First-principles data

Q: What does DFT-r2SCAN give for an extra F atom in amorphous Ti42C17N41 (mean over cells) (remark: not checked against measurements; a cell of the glass isn't fully settled; the settled glass's own saddles weren't calculated, which makes the barrier unsure; a learned potential made the glass)?
A: The zero-point energy correction to the activation energy for permeation, F$_{2}$(g) reference is 0.02 eV.